Computed values

[r2SCAN+rVV10] (101) surface of α-cristobalite SiO2 with 4.9 Q³ silanols/nm², band of the Si-O stretch of OH bonded to Si (mixed with the bend of OH bonded to Si; motion of the slab's own bonds; 5 modes per cell) at the reacting site before the step O-SiMe3* + AlMe3 → O-AlMe2* + SiMe4 (earlier: SiMe3(NMe2) binds at O-H and loses NMe2 as HNMe2), 1.6 nm² per periodic cell (remark: such values missed their lab check in r2SCAN+rVV10): intensity-weighted mean harmonic frequency = 920 cm-1, harmonic wavenumber with deuterium substituted for hydrogen = 902 cm-1